Calculated properties

Task: estimate the PET-OMAD-S+D3(BJ) (machine-learned potential) result for Al1 As1 B3 Sb3 (#160).
Answer: Voigt–Reuss–Hill shear modulus 51.07 GPa, Hill Young's modulus EH 128.8 GPa, maximum phonon frequency at Γ (simulation cell) 595.6 cm^-1 and mixing energy relative to AlB3Sb4 and AlB3As4 in the P-43m structure 25.22 meV/atom

Q: What does r²SCAN+D4 give for an isolated sheet of ordered Sb2Se1.5Te1.5 (#6) (2 ML) (remark: doubtful)?
A: The hole effective mass (harmonic mean over directions) is 0.304 m₀.